Calculated properties

According to HSE06 hybrid DFT, neutral antisite Ge on the Sn sublattice (GeSn) (site 2 of 4) in Sn2Ge5 (P1, #1) (28-atom cell, Sn-rich growth conditions) (remark: doubtful: it includes the strain energy of another functional's geometry) has a ΔEf of -0.11 eV.